Formula & Space group & Case & Method & Work function [eV] & experiment \\
\hline
Mn4IrGa & P21/m & (10-1) surface & DFT (r2SCAN) & 4.04 & - \\
Hf4PtAu2Si (2 1 0) surface & Amm2, #38 & - & DFT (r2SCAN) & 4.30 & - \\
ZrN (zirconium nitride) & P63/mmc, #194 & (10-10) face & DFT (r2SCAN) & 3.56 & ZrN (Fm-3m): work function 3.9 eV \\
InPa2S6 (11-20) surface & P-3, #147 & - & r2SCAN+rVV10 & 5.84 & - \\
WGe2 (tungsten digermanide) & I4/mmm, #139 & (0 0 1) face & DFT (r2SCAN) & 4.58 & - \\
NiAs-type RhBi (10-11) surface & - & - & DFT (r2SCAN) & 4.18 & - \\
Ni2Pd4CuAu (1 0 1) surface & P4/mmm, #123 & - & DFT (r2SCAN) & 4.75 & - \\
SmMoMnGe2 & P4/nmm & (102) surface & DFT (r2SCAN) & 4.27 & - \\
MnCr2VTe6 & P-31m & (2-1-12) surface & DFT (r2SCAN) & 4.94 & - \\
Ti2Si (2 1 1) surface & I4/mcm, #140 & - & DFT (r2SCAN) & 4.21 & - \\
MnAl9Si2 (01-12) surface & P-3m1, #164 & - & DFT (r2SCAN) & 4.19 & - \\
Ti2NbV & Imm2 & (100) surface & DFT (r2SCAN) & 4.43 & - \\
westerveldite (iron arsenide) & - & (1 0 1) face & DFT (r2SCAN) & 4.92 & - \\
YMn4C4 & I4/m & (130) surface & DFT (r2SCAN) & 3.64 & - \\
NiIr (01-15) surface & R-3m, #166 & - & DFT (r2SCAN) & 4.85 & - \\
Hf2ZrNi9 (20-21) surface & P-3m1, #164 & spin polarization neglected & DFT (PBEsol) & 4.68 & - \\
Cs3AgI2 (01-14) surface & P-3m1, #164 & - & DFT (r2SCAN) & 2.14 & - \\
MoCo (1 1 -1) surface & P21/m, #11 & - & DFT (PBEsol) & 4.71 & - \\
Mn2PdPt (1 3 1) surface & Cmmm, #65 & - & DFT (r2SCAN) & 4.36 & - \\
SbAs (antimony arsenide) & R-3m, #166 & (0001) face & r2SCAN+D4 & 4.04 & - \\
Ir2FeGa (1 1 1) surface & Fm-3m, #225 & - & DFT (r2SCAN) & 4.84 & - \\
FeCoNi4 (1 0 1) surface & Pmmm, #47 & - & DFT (r2SCAN) & 4.98 & - \\
VPt3 (2 1 1) surface & Pm-3m, #221 & - & DFT-LDA & 5.36 & - \\
MnRuIrBe (1 1 0) surface & P4mm, #99 & - & DFT (r2SCAN) & 4.81 & - \\
VRu3Ge2 & P-3m1 & (0001) surface & DFT (r2SCAN) & 4.48 & - \\
Nb2Tc (1 0 2) surface & I4/mmm, #139 & - & DFT (r2SCAN) & 4.01 & - \\
Sb (antimony) & Imma, #74 & (1 1 2) face & r2SCAN+D4 & 4.50 & Sb (rhombohedral, R-3m): work function 4.6 eV \\
ZrNb5C5 (2 0 1) surface & C2/m, #12 & - & DFT (r2SCAN) & 3.34 & - \\
ScCoPd2 (1 1 1) surface & P4/mmm, #123 & - & DFT (PBEsol) & 4.39 & - \\
Fe3Co4 (4 0 -1) surface & C2/m, #12 & - & DFT (r2SCAN) & 4.87 & - \\
Zr2Nb4Fe7 & R-3m & (01-12) surface & DFT (r2SCAN) & 3.95 & - \\
VO (vanadium monoxide) & Pbcm, #57 & (1 1 0) face & DFT (r2SCAN) & 3.12 & - \\